Computed values

At the phonons alone in r2SCAN, at 300 K level, the Ca-Ni-Ga compound CaNi3Ga2 in P6/mmm shows an electronic mean free path ℓ at T = 300 K calculated with r²SCAN of 13.3 nm.

At the phonons alone in r2SCAN, at 300 K level, NbCoP2 (niobium cobalt phosphide) in P63/mmc shows an electronic mean free path ℓ at T = 300 K calculated with r²SCAN of 7.9 nm.

At the phonons alone in r2SCAN, at 300 K level, LuMgCd2 in Fm-3m shows an electronic mean free path ℓ at T = 300 K calculated with r²SCAN of 17.0 nm.

According to phonons alone in r2SCAN, at 300 K, YbAuSi (ytterbium gold silicide) in Imm2 has an electronic mean free path ℓ at T = 300 K calculated with r²SCAN of 9.9 nm.

At the phonons alone in r2SCAN, at 300 K level, ordered K2.5Li2.5Sb in P-3m1 shows an electronic mean free path ℓ at T = 300 K calculated with r²SCAN of 32.0 nm.

According to phonons alone in r2SCAN, at 300 K, the Ti-W-Tc compound Ti2W4Tc in I4/mmm has an electronic mean free path ℓ at T = 300 K calculated with r²SCAN of 10.6 nm.

According to phonons alone in r2SCAN, at 300 K, MoNiB2 (molybdenum nickel boride) in Amm2 has an electronic mean free path ℓ at T = 300 K calculated with r²SCAN of 5.5 nm.

At the phonons alone in r2SCAN, at 300 K level, La3Mg2Be2Si4 (lanthanum magnesium beryllium silicide) in Pmmm shows an electronic mean free path ℓ at T = 300 K calculated with r²SCAN of 5.2 nm.